Computed values

| Formula | Symmetry | System | Functional | Remark | Result |
|---|---|---|---|---|---|
| bilayer of BiTeBr (Te-Bi-Br from the bottom) sliding from AbC AcB to AbC BaC stacking | - | bottom-up stacking notation, uppercase anions | r²SCAN+rVV10 | not checked against measurements | interlayer sliding barrier, starting from the AbC AcB stacking 16.92 meV per unit cell; maximum interlayer shear stress for sliding out of AbC BaC stacking 277 MPa |
| Al3Zr4 | P6/mmm, #191 | randomly distributed substitutional Zr on Al sites, Al-site fraction 14%, overall site fraction 6.2/100, no phonons, direction-averaged | PBEsol + Kubo-Greenwood | - | electrical resistivity in the T → 0 limit 112 μΩ·cm; residual resistivity per unit defect concentration 18 μΩ cm per % of sites |
| interstitial O atom in the vicinity of the a-HfO2/a-In2O3 interface | - | z = 6.8 Å into a-In2O3 (z = 0 at interface 1), bonding neighbors: q = +2, 1 In + 2 O, and q = -2, 4 In | HSE06 | one site in one model; a metastable level; the glass itself may hold the carrier; includes a wider rearrangement of the stack; the defect moves or rebonds away from this site; not converged with the cell's size; its depth differs with its charge; this method missed its lab check | thermodynamic transition level ε(-1/-2) relative to the valence band maximum of amorphous In2O3 1.42 eV; trap level (-1/-2) below EC of a-In2O3 0.62 eV; thermodynamic transition level ε(-1/-2) relative to the valence band maximum of amorphous HfO2 1.65 eV; trap level (-1/-2) below EC of a-HfO2 3.90 eV |
| N2H4* → 2 NH2* on Cp-precovered Mo(321) (2.4 Cp/nm²) | - | lateral cell area: 1.67 nm² | harmonic transition-state theory on r²SCAN+rVV10//rev-vdW-DF2 | the same calculation in rev-vdW-DF2 missed its lab check on clean surfaces' barriers; the layer rearranges into a lower form than its reference; the layer has a lower arrangement that the search missed | log10(k_rev/s⁻¹) at 300 °C, per site at unit coverages -21.7 |
| GaInZnO4 | R3m, #160 | oxygen vacancies, 1 × 10²⁰ cm⁻³ defects of charge +2 on oxygen sites surrounded by 1 Zn and 3 In, ordered structural model, at 300 K within the RTA, phonon scattering by carriers ignored | r²SCAN + T-matrix and Boltzmann transport | this method missed its lab check on dopants that give free carriers; the defect's scattering is probably a little low; the real, disordered material conducts heat much less well; a lower structure may have been missed; this charge state may not be the stable one | phonon mean-free-path threshold below which 50% of heat conduction occurs 200 nm |
| amorphous Ga-Zn-O with Ga:Zn = 1:1 | - | O atom (neighbours Ga at 1.89 Å (which has 4 O), Ga at 1.94 Å (5 O), Zn at 1.99 Å (3 O), Zn at 2.18 Å (4 O); 2.5 Å from the defect) at an O vacancy (charge 0; the missing O was bonded to 1 Ga and 3 Zn; nearest metals Zn at 1.5 Å, Ga at 1.7 Å, Zn at 1.8 Å, Zn at 2.5 Å and Ga at 3.3 Å), 1 eV broadening, energies calibrated against the measured ZnO peak | r²SCAN with a full core hole | such values missed their lab check; a learned potential made the glass | O K-edge absorption onset at a cross section of 0.25 Mb 532.78 eV; centre of gravity of the oxygen K-edge X-ray absorption spectrum over 528–548 eV 539.00 eV; energy of the 1st of 3 peaks in the oxygen K-edge X-ray absorption spectrum 534.4 eV; position of the 2nd of 3 oxygen K-edge absorption peaks 538.5 eV; energy position of peak 3 of 3 in the O K-edge absorption spectrum 544.4 eV |
| gaseous WF6(SMe2) | - | name: (dimethyl sulfide)hexafluorotungsten | G0W0@ωB97X-D3(BJ)//ωB97X-D3(BJ) | not checked against measurements | electron binding energy of occupied level 7, numbered downward from the highest with degenerate levels taken together 14.8 eV; electron binding energy of occupied level 8, numbered downward from the highest with degenerate levels taken together 15.2 eV; electron binding energy of occupied level 9, numbered downward from the highest with degenerate levels taken together 15.5 eV; electron binding energy of occupied level 10, numbered downward from the highest with degenerate levels taken together 15.5 eV; electron binding energy of occupied level 11, numbered downward from the highest with degenerate levels taken together 15.7 eV; electron binding energy of occupied level 12, numbered downward from the highest with degenerate levels taken together 16.1 eV |
| bare Co(0001) | - | ordered monolayer of the thiol C18H38S (R-SH → RS* + ½ H2, R = octadecyl), 3.81 molecules per nm², 1 per cell | rev-vdW-DF2 | this kind of calculation missed its lab check; such changes were mostly too negative | coating-induced work function change -1.78 eV |
| rhombohedral TiBaO3 | - | Pb_Ti | HSE06 | this charge state isn't settled | nearest-neighbor Pb-O distance (charge state +1) 2.10 Å; magnitude of the Pb displacement from its lattice site for defect charge +1 0.13 Å; nearest-neighbor Pb-O distance (charge state 0) 2.11 Å; magnitude of the Pb displacement from its lattice site for defect charge 0 0.14 Å; nearest-neighbor Pb-O distance (charge state -2) 2.30 Å; magnitude of the Pb displacement from its lattice site for defect charge -2 0.11 Å |
| AlN(10-10) fully covered with Al–OH and N–H groups (one adsorbate per top-layer Al or N) | - | band of the antisymmetric Hf-N stretch of N bonded to two C and Hf (mixed with the rock of CH3 bonded to N; skeletal bend at N bonded to two C and Hf; 2 modes per cell) at the reacting site after the step O-H* + Hf(NMe2)4 → O-Hf(NMe2)3* + HNMe2, A_cell = 0.9 nm² | rev-vdW-DF2 | the product may have lower forms | harmonic vibrational frequency (intensity-weighted average) 511 1/cm |
| the reaction AlH(CH3)2* → Al(CH3)2* + H* on Al/Ru-terminated RuAl(110) | - | - | harmonic transition-state theory on optB88-vdW//rev-vdW-DF2 | the same calculation in rev-vdW-DF2 missed its lab check on barriers; it probably has a faster way to split | log10(k1/s⁻¹), forward step, T = 200 °C 12.3; log10(k1/s⁻¹), forward step, T = 300 °C 12.7; log10(k1/s⁻¹), forward step, T = 400 °C 13.0; log10(k_rev/s⁻¹) at 300 °C, per site at unit coverages 11.9; log10 of the reactive sticking probability at 300 °C 0.0 |
| substitution step from [Sb(OH)6]⁻ to [Sb(H2PO4)(OH)5]⁻ in water (H3PO4 consumed, H2O released) | - | ligand, in any protonation state: phosphate | PBE0-D3(BJ)/SMD//B3LYP-D4 with no outer waters | not checked against measurements, and ωB97M-V/SMD's mean absolute error on binding constants is 9.3 log units | common logarithm of the reaction equilibrium constant at 25 °C 8.7 |
| Ca/Si co-substituted GaN in the layered hexagonal phase, kept flat, with cation-site fractions of 8.33% and 8.33%, respectively | - | wz (0001) in-plane lattice, ε∥ = 0%, 1 SQS, Ga40Ca4Si4N48 | PBEsol | not checked against measurements | ΔE vs. wurtzite film 515.4 meV per formula unit |
| reaction HfCpN* + H* → HfN* + CpH* on Hf/N-terminated HfN(100) | - | - | RPBE//rev-vdW-DF2 | the saddle is only one stage's, and another may be higher; DFT didn't follow the whole path | ETS − EIS, with the reactants adsorbed separately as the initial state 2.33 eV |
| ZrSi2 | Cmcm, #63 | W_i | r2SCAN | - | QTAIM atomic charge q(W) -0.70 e; atomic magnetic moment of tungsten 0 μ_B; Ω_rel 24.9 Å3; minimum W-Si distance 2.35 Å; minimum W-Zr distance 2.89 Å |
| C | Fd-3m, #227 | Ge_C-O_C, charge -1, spin 1/2, about C1 symmetry, nucleus: C with 4 C at 1.48 to 1.56 Å, 1.48 Å from the atom with the most spin | HSE06 | - | A(¹³C) principal value (smallest in magnitude) -22.8 MHz; ¹³C hyperfine tensor eigenvalue with the second-largest absolute value -27.0 MHz; largest-magnitude principal component of the carbon-13 HFC tensor -28.0 MHz; core contribution to A_iso(¹³C) 2.99 MHz |